Computed values

According to DFT (r2SCAN), an O atom (bonded to 1 In and 2 Zn; 3.81 Å from the defect) at interstitial H (charge +1; as a hydroxyl; nearest metals Ga at 2.3 Å, In at 2.7 Å, In at 2.8 Å, Ga at 2.8 Å and In at 3.0 Å) in InGaZnO<sub>4</sub> with an amorphous structure (remark: such values missed their lab check; a learned potential made the glass) has a ¹⁷O quadrupole coupling constant (C_Q) of 4.98 MHz and an EFG asymmetry parameter η of 0.77.